First-principles data

When LaNiZn2Ga in No. 44 is calculated with DFT (r2SCAN), the abs(CQ) for Ni is 3.65 MHz, the max. NQR freq. (Ni) is 2.09 MHz, the principal component of the electric field gradient at the gallium site is 4.66 ×10²¹ V/m², the asymmetry parameter η of the Ga EFG tensor is 0.35, the abs(CQ) for Ga is 19.2 MHz and the max. NQR freq. (Ga) is 9.82 MHz.
We ran r2SCAN+rVV10 on Ba2ScP2 in No. 72 and found that its abs(CQ) for Sc is 18.3 MHz, its max. NQR freq. (Sc) is 3.87 MHz, its principal component of the electric field gradient at the phosphorus site is 2.35 ×10²¹ V/m² and its asymmetry parameter η of the P EFG tensor is 0.68.
When VCo2Zn in No. 123 is calculated with DFT (r2SCAN), the abs(CQ) for Co is 28.6 MHz, the max. NQR freq. (Co) is 5.77 MHz, the principal component of the electric field gradient at the zinc site is -2.33 ×10²¹ V/m², the asymmetry parameter η of the Zn EFG tensor is 0.40, the abs(CQ) for Zn is 6.86 MHz and the max. NQR freq. (Zn) is 2.00 MHz.
We ran DFT (r2SCAN) on Sc6Ge2AsS3 in No. 12 and found that its abs(CQ) for As is 4.94 MHz and its max. NQR freq. (As) is 2.62 MHz.
When Pd2InGa in P63/mmc is calculated with DFT (r2SCAN), the abs(CQ) for In is 53.2 MHz, the max. NQR freq. (In) is 8.87 MHz, the principal component of the electric field gradient at the gallium site is 10.6 ×10²¹ V/m², the asymmetry parameter η of the Ga EFG tensor is 0.00, the abs(CQ) for Ga is 43.9 MHz and the max. NQR freq. (Ga) is 21.9 MHz.
We ran DFT (r2SCAN) on Ti6Ge2Sb in P-62m and found that its abs(CQ) for Sb is 85.4 MHz and its max. NQR freq. (Sb) is 25.6 MHz.
We ran DFT (r2SCAN) on monoclinic AlNbO4 in C2/m and found that its abs(CQ) for Nb is 74.1 MHz and its max. NQR freq. (Nb) is 11.8 MHz.
When Bi2CuO3(SO4) in C2/c is calculated with r2SCAN+U, the abs(CQ) for S is 1.62 MHz and the max. NQR freq. (S) is 0.921 MHz.
When Na2Mn3Br6Cl2 in No. 166 is calculated with r2SCAN+U+rVV10, the abs(CQ) for Mn is 6.35 MHz, the max. NQR freq. (Mn) is 1.80 MHz, the principal component of the electric field gradient at the bromine site is -13.4 ×10²¹ V/m², the asymmetry parameter η of the Br EFG tensor is 0.02, the abs(CQ) for Br is 99.9 MHz and the max. NQR freq. (Br) is 49.9 MHz.
When BaZrF6 (barium hexafluorozirconate) in No. 67 is calculated with DFT (r2SCAN), the abs(CQ) for Zr is 35.3 MHz and the max. NQR freq. (Zr) is 10.0 MHz.
When NaScAs2O7 in No. 5 is calculated with DFT (r2SCAN), the abs(CQ) for Sc is 5.19 MHz, the max. NQR freq. (Sc) is 1.08 MHz, the principal component of the electric field gradient at the arsenic site is 12.9 ×10²¹ V/m², the asymmetry parameter η of the As EFG tensor is 0.15, the abs(CQ) for As is 96.8 MHz and the max. NQR freq. (As) is 48.6 MHz.
We ran r2SCAN+rVV10 on YAgCuTe3 in P21/m and found that its abs(CQ) for Cu is 5.74 MHz and its max. NQR freq. (Cu) is 2.98 MHz.
When Sc2TiZn in No. 123 is calculated with DFT (r2SCAN), the abs(CQ) for Ti is 0.254 MHz, the max. NQR freq. (Ti) is 0.054 MHz, the principal component of the electric field gradient at the zinc site is -2.61 ×10²¹ V/m², the asymmetry parameter η of the Zn EFG tensor is 0.00, the abs(CQ) for Zn is 7.69 MHz and the max. NQR freq. (Zn) is 2.31 MHz.
We ran DFT (r2SCAN) on Ni8CuB2 in C2/m and found that its abs(CQ) for B is 0.319 MHz and its max. NQR freq. (B) is 0.169 MHz.
We ran DFT (r2SCAN) on Ba2(O2)F2 in No. 12 and found that its abs(CQ) for O is 17.9 MHz, its max. NQR freq. (O) is 5.38 MHz, its principal component of the electric field gradient at the fluorine site is 0.54 ×10²¹ V/m² and its asymmetry parameter η of the F EFG tensor is 0.01.
When BaPd2AgIn4 in No. 166 is calculated with DFT (r2SCAN), the abs(CQ) for Pd is 18.0 MHz, the max. NQR freq. (Pd) is 5.39 MHz, the principal component of the electric field gradient at the silver site is -1.20 ×10²¹ V/m² and the asymmetry parameter η of the Ag EFG tensor is 0.00.
When CsAlP2Se3S4 in No. 5 is calculated with r2SCAN+rVV10, the abs(CQ) for Al is 2.60 MHz, the max. NQR freq. (Al) is 0.760 MHz, the principal component of the electric field gradient at the phosphorus site is 2.41 ×10²¹ V/m² and the asymmetry parameter η of the P EFG tensor is 0.34.
We ran DFT (r2SCAN) on Hf2ZnAl3 in No. 166 and found that its abs(CQ) for Zn is 5.30 MHz, its max. NQR freq. (Zn) is 1.59 MHz, its principal component of the electric field gradient at the aluminum site is 0.90 ×10²¹ V/m², its asymmetry parameter η of the Al EFG tensor is 0.28, its abs(CQ) for Al is 3.20 MHz and its max. NQR freq. (Al) is 0.945 MHz.
When KCrP2Se2S5 in No. 5 is calculated with r2SCAN+rVV10, the abs(CQ) for Cr is 4.28 MHz, the max. NQR freq. (Cr) is 2.14 MHz, the principal component of the electric field gradient at the phosphorus site is 3.33 ×10²¹ V/m², the asymmetry parameter η of the P EFG tensor is 0.14, the principal component of the electric field gradient at the selenium site is 43.1 ×10²¹ V/m² and the asymmetry parameter η of the Se EFG tensor is 0.59.
When Rb2AuHCl6 in I4/mmm is calculated with r2SCAN+rVV10, the abs(CQ) for H is 0.032 MHz and the max. NQR freq. (H) is 0.024 MHz.
We ran r2SCAN+rVV10 on Rb4ZrS4 in No. 137 and found that its abs(CQ) for Zr is 0.045 MHz, its max. NQR freq. (Zr) is 0.014 MHz, its principal component of the electric field gradient at the sulfur site is 0.97 ×10²¹ V/m², its asymmetry parameter η of the S EFG tensor is 0.08, its abs(CQ) for S is 1.62 MHz and its max. NQR freq. (S) is 0.811 MHz.
We ran r2SCAN+rVV10 on C18H11BrN3O4Re in No. 2 and found that its abs(CQ) for Br is 181 MHz and its max. NQR freq. (Br) is 91.5 MHz.
We ran r2SCAN+rVV10 on Cs4Cu2BiAs in No. 38 and found that its abs(CQ) for Bi is 102 MHz, its max. NQR freq. (Bi) is 16.6 MHz, its principal component of the electric field gradient at the arsenic site is 3.86 ×10²¹ V/m², its asymmetry parameter η of the As EFG tensor is 0.56, its abs(CQ) for As is 29.1 MHz and its max. NQR freq. (As) is 15.3 MHz.
We ran DFT (r2SCAN) on Rb2KCdF5 in Immm and found that its abs(CQ) for K is 2.11 MHz, its max. NQR freq. (K) is 1.16 MHz, its principal component of the electric field gradient at the cadmium site is 0.98 ×10²¹ V/m² and its asymmetry parameter η of the Cd EFG tensor is 0.42.
When TiTaSi2Sb2 in P4mm is calculated with DFT (r2SCAN), the abs(CQ) for Ta is 1071 MHz, the max. NQR freq. (Ta) is 230 MHz, the principal component of the electric field gradient at the silicon site is -4.76 ×10²¹ V/m² and the asymmetry parameter η of the Si EFG tensor is 0.04.
We ran DFT (r2SCAN) on BaZrV2O8 in No. 164 and found that its abs(CQ) for Zr is 31.9 MHz, its max. NQR freq. (Zr) is 9.56 MHz, its principal component of the electric field gradient at the vanadium site is -0.168 ×10²¹ V/m², its asymmetry parameter η of the V EFG tensor is 0.00, its abs(CQ) for V is 0.212 MHz and its max. NQR freq. (V) is 0.045 MHz.
When LiCaBrCl2 in P21/m is calculated with r2SCAN+rVV10, the abs(CQ) for Ca is 0.158 MHz, the max. NQR freq. (Ca) is 0.034 MHz, the principal component of the electric field gradient at the bromine site is 3.72 ×10²¹ V/m², the asymmetry parameter η of the Br EFG tensor is 0.85, the abs(CQ) for Br is 27.7 MHz and the max. NQR freq. (Br) is 15.4 MHz.
When CrPt2Zn in I4/mmm is calculated with DFT (r2SCAN), the abs(CQ) for Zn is 4.20 MHz and the max. NQR freq. (Zn) is 1.26 MHz.
When K3La3USe8 in No. 166 is calculated with r2SCAN+rVV10, the abs(CQ) for La is 28.0 MHz and the max. NQR freq. (La) is 5.96 MHz.
When Cu6ZnGa2 in No. 12 is calculated with DFT (r2SCAN), the abs(CQ) for Ga is 0.936 MHz and the max. NQR freq. (Ga) is 0.468 MHz.
When CaLa3Zn4 in No. 123 is calculated with DFT (r2SCAN), the abs(CQ) for Zn is 0.752 MHz and the max. NQR freq. (Zn) is 0.224 MHz.
We ran DFT (r2SCAN) on BaMn2PN in No. 63 and found that its abs(CQ) for N is 0.063 MHz and its max. NQR freq. (N) is 0.049 MHz.